At the r2SCAN+rVV10 level, the reaction O-H* + MgCp2 → O-Mg(C5H5)* + CpH (first ligand exchange) on hydroxylated monoclinic HfO2(-111) with 2.3 terminal OH, 2.3 bridging OH and 2.3 H2O per nm² (lateral cell area of 1.31 nm²) (remark: not checked against measurements) shows a reaction energy (from the separated reactants to the separated products) of -1.44 eV, a reaction energy (from the separated reactants to the adsorbed products, before desorption) of -1.68 eV and a desorption energy of the gaseous product of 0.24 eV.

At the r2SCAN on HSE06 geometries level, substitutional iridium on the aluminum site in alpha-aluminum oxide [R-3c] (charge +2, spin 1, about C1 symmetry, nucleus: O with 3 Al at 1.88 to 2.04 Å and 1 Ir at 1.95 Å, 1.95 Å from the atom with the most spin) (remark: the sign means little, as η is near 1) shows a quadrupole coupling eQVzz/h of ¹⁷O of -5.16 MHz.

According to harmonic transition-state theory on rev-vdW-DF2, the reaction MoCp2Cl2* + O* → Mo(cyclo[CCHCHCHCH])CpCl2* + OH* on Mo(110) (remark: this method missed its lab check on barriers; an adsorbate's ring lies on the surface, and has nearly left its metal; the path may rise further; the barrier may be far too high, as the path may not begin at the reactant's lowest pose; only an estimate, as no saddle converged; further bonds break past the saddle) has a log10 of the backward rate constant in s⁻¹ (300 °C, per site at unit coverages) of -18.3.

At the HSE06 ΔSCF on r2SCAN+rVV10 geometries level, a C atom (in a molecule with no bond to the surface; bonded to 3 H and O; one of 3 alike) of intact adsorbed Si(nPr)(OMe)3 on β-Si3N4(0001) with 6.0 NH2 and 6.0 NH per nm² (coverage 0.67 per nm²) (remark: not checked against measurements) shows a core-level C 1s binding-energy shift (relative to C bonded to 3 H and O in gaseous Si(nPr)(OMe)3, a mean over 3 such atoms) of -0.75 eV.